First-principles data

With TASK, we obtain for a near-interface Ge vacancy, HfO2/SiO2 on (001) Si0.5Ge0.5 strained to the Si lattice (distance into Si0.5Ge0.5 from interface 1 of 1.7 Å, interface 1 being the upper (001) face of Si0.5Ge0.5 against SiO2, neighbours 4 Si) (remark: one site in one model; a nearby site is lower; a lower state of another sort isn't counted; includes a wider rearrangement of the stack; not converged with the cell's size; the same calculation in HSE06 missed its lab check) a (-1/-2) charge transition level above the VBM of Si0.5Ge0.5 of 0.67 eV. Calculations on a germanium vacancy close to the interface between SiO2 and Si0.5Ge0.5(001) strained to the Si lattice constant (in the Si0.5Ge0.5, 4.9 Å away from interface 1, site bonded to 2 germanium and 2 silicon atoms) with DFT (r2SCAN) (remark: one site in one model; one charge is only metastable; the same calculation in HSE06 missed its lab check) yield a (+1/0) charge transition level above the VBM of Si0.5Ge0.5 of -0.51 eV and a (0/-1) charge transition level above the VBM of Si0.5Ge0.5 of -0.13 eV. Calculations on a Si vacancy close to the interface of a Si0.5Ge0.5 epilayer pseudomorphically strained to Si(001) (Δz = 7.5 Å into Si from interface 1, site with coordination 4 (all Si)) with TASK (remark: one site in one model; one charge is only metastable; the same calculation in HSE06 missed its lab check) yield a (+2/+1) charge transition level above the VBM of Si0.5Ge0.5 of -0.49 eV and a (+1/0) charge transition level above the VBM of Si0.5Ge0.5 of -0.48 eV.